{"formula": "β-Si3N4", "case": "iridium-for-silicon substitution, net spin 2 μB at charge -1 and 1 μB at charge -2", "xc": "HISS", "remark": "the spin is unsure; such values missed their lab check", "classical (Franck-Condon) emission energy for radiative electron capture at charge -1 [eV]": 1.24, "E_abs for electron photoemission to the conduction band from q = -2 (vertical) [eV]": 2.93, "vertical emission energy for recombination of a valence band hole with the defect in charge state -2 [eV]": 3.70, "Franck-Condon photoionization energy for hole release from charge -1 [eV]": 5.39}
{"formula": "gaseous IrCl2(OH)⁺", "case": "doublet, cation of: dichloro(hydroxo)iridium", "xc": "ωB97M-V//ωB97X-D3(BJ)", "electronic energy of the quartet relative to the doublet [eV]": 0.38}
{"formula": "bulk solid phase of Ga2O3", "sg": "C2/m", "case": "etch reaction 1/2 Ga2O3(s) + 3 HCl(g) + 2 NH3(g) → GaCl3(NH3)2(g) + 1.5 H2O(g)", "xc": "RPBE//r2SCAN+rVV10", "remark": "only r2SCAN+rVV10 has a lab check's verdict", "overall reaction energy, normalized per atom removed [eV]": -2.42}
{"formula": "the reaction Ru(Me-amd)2* + H* → Ru(Me-amd)* + HMe-amd* on Ru(10-11)", "case": "HMe-amd: N,N'-dimethylacetamidine, Me-amd: N,N'-dimethylacetamidinate", "xc": "harmonic transition-state theory on optB88-vdW//rev-vdW-DF2", "remark": "the same calculation in rev-vdW-DF2 missed its lab check on barriers; the saddle is only one stage's, and another may be higher; DFT didn't follow the whole path", "log10 of the forward rate constant in site⁻¹ s⁻¹ at 200 °C and unit coverages": -10.5, "log10 of the forward rate constant in site⁻¹ s⁻¹ at 300 °C and unit coverages": -6.1, "log10 of the forward rate constant in site⁻¹ s⁻¹ at 400 °C and unit coverages": -3.0, "log10 of the reverse rate coefficient in s⁻¹ per surface site at 300 °C, for unit coverages of the reacting species": -1.9}
{"formula": "a-In2O3", "case": "O atom (bonded to 4 In at 2.09 to 2.34 Å), defect-free, quenched sample 1", "xc": "r2SCAN with semicore states", "remark": "such values missed their lab check; a learned potential made the glass", "electric quadrupole coupling constant C_Q of the O-17 nucleus [MHz]": 1.64}
{"formula": "wurtzite ZnO with 16.7% Na and 16.7% Ga on the cation sublattice", "case": "stress-free, one quasi-random Zn32Na8Ga8O48 cell, single domain", "xc": "DFT-HSE06", "remark": "not checked against measurements", "piezoelectric stress coefficient e33 [C m⁻²]": 0.99, "piezoelectric stress coefficient e31 [C m⁻²]": -0.46, "piezoelectric stress coefficient e15 [C m⁻²]": -0.36, "clamped-film piezoelectric coefficient e31,f [C m⁻²]": -0.94}
{"formula": "second transition state in the aqueous oxidation of the Si-H bond of Si(OSiH3)3-H (a cluster model of silicon's native oxide) by HOCl", "case": "3 further explicit waters, etchant at 1 mol/L, multistep oxidation; at this point: H-O forms, Si-H breaks and O-Cl breaks", "xc": "B3LYP-D4/C-PCM", "length of the Si–H bond to the leaving group [Å]": 1.584, "imag. freq. (abs. value) [cm-1]": 397}
{"formula": "α-quartz SiO2", "sg": "P3221", "case": "Zn migration by the interstitial mechanism, path: the lowest for long-range travel along one line, charge +2", "xc": "DFT-PBEsol", "remark": "not checked against measurements", "migration energy barrier [eV]": 0.09, "activation volume for migration (positive when the barrier increases with pressure) [Å³]": -2.7, "dE_m/dε for in-plane biaxial strain, (001) plane (ε > 0 in tension) [meV/%]": 1, "min. dE_m/dε over orientations (uniaxial stress ∥ [100], tensile ε > 0) [meV/%]": -12, "maximum strain derivative of the migration barrier over orientations, uniaxial stress along [100] (tensile strain positive) [meV/%]": 25}
{"formula": "As1 In1", "case": "fluorine-for-arsenic substitution, charge +2, F relaxed off the site, no free-carrier scattering", "xc": "PBEsol (partly with r2SCAN force constants) + T-matrix and Boltzmann transport", "remark": "the same calculation in r2SCAN missed its lab check on dopants that give free carriers; the defect's scattering is probably a little low; the host's gap nearly or wholly closes in this functional; rough, as a distortion around the defect is nearly unstable", "lattice thermal conductivity (LTC) with 1 × 10^17 defects/cm^3 at T = 300 K [W/m-K]": 20.6, "lattice thermal conductivity κL (300 K, 1e18 defects/cm³) [W/m-K]": 19.5, "κL at 300 K with 1 × 10¹⁹ defects/cm³ [W/m-K]": 14.4, "lattice thermal conductivity at 300 K for a defect concentration of 1 × 10²⁰ cm⁻³ [W/m-K]": 7.14, "lattice thermal conductivity at 300 K for a defect concentration of 1 × 10²¹ cm⁻³ [W/m-K]": 2.76}
{"formula": "gas-phase reaction Se(NHtBu)2 → Se(NH2)(NHtBu) + Me2C=CH2", "xc": "r2SCAN-D4//PBE0-D3(BJ)", "remark": "not checked against measurements", "reaction enthalpy ΔHr at T = 298 K [kJ/mol]": 72.1}
{"formula": "Cu", "sg": "Fm-3m, #225", "case": "Rh_Cu at the unstable stacking fault along the 1/6[11-2] slip path on (111)", "xc": "DFT-r2SCAN", "net atomic charge of Rh from Bader analysis, site nearest the fault plane [e]": -0.42, "dNN(Rh), site closest to fault plane [Å]": 2.511, "QTAIM charge of Rh at a site remote from the fault [e]": -0.42, "Rh nearest-neighbour distance far from the fault plane [Å]": 2.556, "relaxation volume Ω_rel in the bulk-like region distant from the fault [Å³]": 3.0}
{"formula": "Se vacancy near the interface of h-BN on monolayer WSe2", "case": "1.6 Å into the monolayer WSe2 from interface 2, at a site bonded to 3 W", "xc": "HSE06+D3(BJ)", "remark": "one site in one model", "net spin polarization N↑ − N↓ in charge state -1 [μB]": 1, "closest W–W distance across the vacancy at charge -1 [Å]": 3.03, "peak single-atom spin from Hirshfeld population analysis, on W, in the -1 charge state [μB]": 0.51}
{"formula": "bare Mo(110)", "case": "Si atom (in SiH; bonded to H, and to 4 Mo of the surface) of reacted SiH4 (split into SiH (on Mo) and 3 × H (on Mo)), coverage 0.89 per nm²", "xc": "r2SCAN ΔSCF on r2SCAN+rVV10 geometries", "remark": "not checked against measurements; other products may be lower", "shift in Si 2p3/2 core ionisation energy (binding energy plus adsorbate-free surface work function) relative to silicon attached to 4 H in SiH4 gas [eV]": -3.56, "initial-state Si 2p3/2 binding energy shift (vs. Si bound to 4 H in gaseous SiH4, work function of the adsorbate-free surface added) [eV]": 0.62, "final-state (FS) term of the Si 2p3/2 CLS (ref. Si bound to 4 H in SiH4 gas, adsorbate-free surface WF added) [eV]": -4.18}
{"formula": "amorphous phase of InGaZnO4 (270 K/ps quench)", "case": "Zn atom (neighbours O at 1.91, 1.96, 1.99 and 2.03 Å; nearest metal Zn at 2.91 Å), defect-free, quenched sample 2", "xc": "DFT-r2SCAN", "remark": "not checked against measurements; a learned potential made the glass", "initial-state Zn 1s core-level shift (CLS) from the mean Zn binding energy in the defect-free film [eV]": -0.06}
{"formula": "vapor-phase W(CO)3(NH3) splitting into neutral W(CO)3 and NH3 fragments", "xc": "ωB97M-V//ωB97X-D3(BJ)", "remark": "not checked against measurements", "BDE(0 K) [eV]": 1.60}
{"formula": "film of 4 MoS2 monolayers stacked AbA, BcB, CaC, AcA from bottom to top", "case": "sites lettered from the bottom, anions in capitals", "xc": "HSE06 on r2SCAN+rVV10 geometries", "remark": "not checked against measurements", "valence-band maximum (VBM) at Γ vs. vacuum above the slab [eV]": -5.805, "VBM weight on layer 1 from the bottom [%]": 7, "VBM weight on layer 2 from the bottom [%]": 35, "VBM weight on layer 3 from the bottom [%]": 46, "VBM weight on layer 4 from the bottom [%]": 12, "conduction band edge at K with respect to the vacuum level above the slab [eV]": -4.313}